formula  case  functional  remark  total energy difference with respect to the wurtzite-phase film [meV per formula unit]
layered hexagonal (held flat) AlN with Mg on 8.33% of the cation sites and Hf on 8.33% of the cation sites  clamped to the wurtzite phase's (0001) plane at +3% biaxial strain, one quasi-random Al40Mg4Hf4N48 cell  GGA-PBEsol  not checked against measurements  105.8
layered hexagonal (held flat) AlN with Zn on 8.33% of the cation sites and Zr on 8.33% of the cation sites  clamped to the wurtzite phase's (0001) plane at 0% biaxial strain, one quasi-random Al40Zn4Zr4N48 cell  DFT-LDA  not checked against measurements  328.2